Simulation summary

At the PBEsol level, the (100) facet of Li$_{2}$VAlO$_{4}$ (lithium vanadium aluminum oxide) in #59 (6.1-Å-thick slab) shows a surface energy γ of 0.7 J/m².

According to MACE-MPA-0 (machine-learned potential), the (100) facet of SnSiO$_{4}$ in #5 (5.0-Å-thick slab) has a surface energy γ of 1.1 J/m².

At the MACE-MPA-0 (machine-learned potential) level, the (001) facet of intermetallic W$_{2}$Mo$_{5}$ in #12 (10.3-Å-thick slab) shows a surface energy γ of 3.4 J/m².

According to WC, the (0001) facet of intermetallic Pt$_{2}$Ga$_{3}$ in #164 (5.2-Å-thick slab) (remark: doubtful: it includes the strain energy of another functional's geometry) has a surface energy γ of 1.1 J/m².

According to LDA, the (101) surface of HfZrN2 in I41/amd (8.1 Å film) (remark: doubtful: it includes the strain energy of another functional's geometry) has a surface energy γ of 2.6 J/m².

At the PBE level, the (11$\bar{2}$0) facet of WC-type NbN (7.3-Å-thick slab) (remark: doubtful: it includes the strain energy of another functional's geometry) shows a surface energy γ of 2.9 J/m².

According to PBEsol, the (110) facet of SnGeSSe in #26 (11.7-Å-thick slab) has a surface energy γ of 0.3 J/m².

At the PET-MAD-S 1.6 (machine-learned potential) level, the (010) facet of Be$_{2}$CdZnTe$_{3}$Se in #8 (10.3-Å-thick slab) shows a surface energy γ of 0.4 J/m².